PBEsol on HSE06 geometries run on diamond cubic Si in Fd-3m, hydrogen-vacancy pair (H_i–V_Si), charge 0, spin 1/2, about Cs symmetry, nucleus: Si with 3 Si at 2.35 to 2.49 Å, 3.72 Å from the atom with the most spin, mean of 2 alike (remark: the isotropic part lacks core polarization) finished: isotropic ²⁹Si hyperfine coupling a = -32.0 MHz, axial ²⁹Si hyperfine coupling b (A∥ = a + 2b) = -2.15 MHz
HSE06 run on quartz (SiO2) in P3_221, copper incorporated on the silicon sublattice (Cu_Si), charge 0, spin 3/2, about C2 symmetry, nucleus: Si with 4 O at 1.61 Å, 5.84 Å from the atom with the most spin, mean of 2 alike (remark: the isotropic part lacks core polarization) finished: isotropic ²⁹Si hyperfine coupling a = -0.48 MHz, axial ²⁹Si hyperfine coupling b (A∥ = a + 2b) = -0.16 MHz
r2SCAN on HSE06 geometries run on β-Si3N4, vacancy-titanium pair (V_N–Ti_Si), charge -2, spin 1/2, on the N site with 3 Si at a mean 1.74 Å, about Cs symmetry, nucleus: Si with 4 N at 1.68 to 1.75 Å, 3.29 Å from the atom with the most spin (remark: the isotropic part lacks core polarization) finished: isotropic ²⁹Si hyperfine coupling a = -30.9 MHz, axial ²⁹Si hyperfine coupling b (A∥ = a + 2b) = -1.65 MHz
r2SCAN on HSE06 geometries run on zircon-type HfSiO4, oxygen divacancy (V_O–V_O), charge -1, spin 1/2, about C1 symmetry, nucleus: Si with 3 O at 1.69 to 1.70 Å, 3.02 Å from the atom with the most spin (remark: this charge is never the stable one; the isotropic part lacks core polarization) finished: isotropic ²⁹Si hyperfine coupling a = 76.8 MHz, axial ²⁹Si hyperfine coupling b (A∥ = a + 2b) = -5.99 MHz